Computed values

At the hybrid DFT (HSE06) level, the tungsten gallium carbide W2GaC (R3m) shows a mean density of states in a window of roughly ±0.2 eV centred on E_F of 0.451 states/eV per atom and an average Fermi velocity of 5.915 10⁵ m/s.
At the AM05 level, intermetallic Mo3Ni (Cmmm) shows a mean density of states in a window of roughly ±0.2 eV centred on E_F of 0.811 states/eV per atom and an average Fermi velocity of 4.621 10⁵ m/s.
At the DFT (r2SCAN) level, the mercury sulfide HgS (Fm-3m) (in the PbS lattice) shows a mean density of states in a window of roughly ±0.2 eV centred on E_F of 0.602 states/eV per atom and an average Fermi velocity of 3.929 10⁵ m/s.
At the r²SCAN+SOC level, intermetallic YZnGa (P6_3mc) (external pressure of 4 GPa) shows a mean density of states in a window of roughly ±0.2 eV centred on E_F of 0.131 states/eV per atom.
According to optB86b-vdW, Ir4N (Pm-3m) has a mean density of states in a window of roughly ±0.2 eV centred on E_F of 1.490 states/eV per atom, a polycrystalline shear modulus in the Voigt-Reuss-Hill approximation of 64.39 GPa, a Hill-averaged Young's modulus of 180.9 GPa, an elastic tensor component C11 of 490.7 GPa, an elastic tensor component C12 of 230.6 GPa and an elastic tensor component C44 of 38.55 GPa.
According to optPBE-vdW, NbFeNiSi2 (I-4m2) has a mean density of states in a window of roughly ±0.2 eV centred on E_F of 0.609 states/eV per atom, a polycrystalline shear modulus in the Voigt-Reuss-Hill approximation of 90.57 GPa, a Hill-averaged Young's modulus of 234.8 GPa, an elastic tensor component C11 of 292.4 GPa, an elastic tensor component C12 of 142.3 GPa and an elastic tensor component C13 of 133.6 GPa.
At the DFT (PBEsol) level, intermetallic LaZnGa3 (I-4m2) shows a mean density of states in a window of roughly ±0.2 eV centred on E_F of 0.267 states/eV per atom, a polycrystalline shear modulus in the Voigt-Reuss-Hill approximation of 29.30 GPa, a Hill-averaged Young's modulus of 78.29 GPa, an elastic tensor component C11 of 125.7 GPa, an elastic tensor component C12 of 44.45 GPa and an elastic tensor component C13 of 62.03 GPa.
According to DFT-LDA, Lu4SnC2Sb (P-6m2) has a mean density of states in a window of roughly ±0.2 eV centred on E_F of 0.324 states/eV per atom.